Calculated properties

The reaction Si-O + H2O → Si-OH + H-O of one molecule with one Si-O bond in SiO2 (amorphous, ordinary density, from bond switching) (one representative site, d(Si–O) = 1.61 Å, ∠Si–O–Si = 166°, attacked Si bound to 4 O, leaving O to 2 Si) was studied in r2SCAN+rVV10 (remark: barely checked against measurements; the glass is a bond-switching model; probably about 0.2 eV too low, to judge by coupled cluster on molecules; the highest of 2 saddles; the attacked bond doesn't fully break; a higher saddle may lie on the way), where its E(TS) − E(free molecule) − E(empty glass) equals 1.50 eV and its transition-state energy above the molecule's lowest state beside the bond equals 1.91 eV.

Within r2SCAN+rVV10, the reaction [C2H3O2]* + Ru(C6H6)(chd) → [C2H3O2]Ru(C6H6)* + chd (Ru(C6H6)(chd) = (benzene)(1,3-cyclohexadiene)ruthenium) at a full inhibitor layer of acetic acid (bound by AcOH + NH2* → C2H3O2* + NH3; 4.3 per nm²), less one molecule per cell, on non-crystalline Si3N4 with 4.3 surface NH2 and 4.3 surface NH per square nanometer (1.16 nm² supercell) (remark: not checked against measurements; from a constrained structure, not a true saddle; its edge-sharing tetrahedra may be unusually reactive; one patch of a glass that a learned potential made; the slab has a lower form; the true top may be higher) is found to have a transition-state energy relative to the separated reactants of 2.14 eV and an energy barrier with respect to the adsorbed state of 3.00 eV.

The reaction Hf(NMe2)4 → C8H23HfN4* + H* (by C-H scission; Hf(NMe2)4 = tetrakis(dimethylamido)hafnium) at a full inhibitor layer of benzaldehyde (bound by benzaldehyde → C7H5O* + ½ H2; 2.5 per nm²) on bare Ru(0001) (1.57 nm² cell) was studied in rev-vdW-DF2//r2SCAN+rVV10 (remark: not checked against measurements; the inhibitors move aside, over an unknown barrier), where its transition-state energy relative to the separated reactants equals -0.29 eV, its energy barrier with respect to the adsorbed state equals 0.49 eV, its ΔETS = ETS(with inhibitor) − ETS(without inhibitor), best site on each surface equals 2.55 eV and its adsorbed-product state energy with respect to the isolated reactants equals -1.00 eV.